Sc4Se3Te3, neutral Se on the Te site (3-fold site) in a sheet, 20-atom supercell
functional: DFT-HSE06
E_vac − E_CBM: 4.5 eV

GaS, neutral vacancy on the S sublattice in a sheet, 36-atom supercell
functional: DFT-PBE
E_vac − E_CBM: 4.7 eV

(100)-oriented alpha-LiFeO2-type InLiO2 surface, 4.3 Å thick film
functional: DFT-PBE
E_vac − E_CBM: 3.7 eV

monoclinic HfO2 in P21/c, (010) surface, 5.2 Å film
functional: DFT-PBE
E_vac − E_CBM: 2.0 eV
experiment: HfO2 (phase not stated): electron affinity = 2.5 eV

SrBiO2I in Cmcm, (100) surface, 8.8 Å film
functional: DFT-r2SCAN
E_vac − E_CBM: 4.4 eV

(100)-oriented Li2NaRbO2 surface in Pmn21, 6.9 Å thick film
functional: SCAN
E_vac − E_CBM: 1.2 eV

(100)-oriented GaPO4 surface in I-4, 4.9 Å thick film
functional: HSE06@PBE
E_vac − E_CBM: 4.7 eV

BiSrS2F in P4/nmm, freestanding sheet, 2-layer stack
functional: HSE06@PBE
remark: doubtful: the k-points may have missed a band edge, or a crossing of bands
E_vac − E_CBM: 4.3 eV

(11-20)-oriented Sn4GeSeTe4 surface in R3m, 8.7 Å thick film
functional: DFT-PBEsol
E_vac − E_CBM: 4.1 eV

(100)-oriented ZrHfS4 surface in I-4m2, 7.6 Å thick film
functional: DFT-PBE
E_vac − E_CBM: 5.0 eV

Al4As3Sb in Cm, (010) surface, 4.1 Å film
functional: HSE06@PBE
E_vac − E_CBM: 3.4 eV

Mo3S4Te2, neutral vacancy on the S sublattice (site 1 of 4) in a sheet, 27-atom supercell
functional: DFT (LDA)
remark: doubtful
E_vac − E_CBM: 4.1 eV